[HSE06 ΔSCF on r2SCAN geometries] InGaZnO4 (amorphous, low density, 4.75 g/cm³), Ga atom (neighbours O at 1.83, 1.86, 1.86 and 1.93 Å; nearest metal In at 2.99 Å), sample 3, generated by quenching, no defect introduced (remark: not checked against measurements; a learned potential made the glass): Ga 2p chemical shift in binding energy, referenced to the average of all Ga sites in the defect-free film = -0.05 eV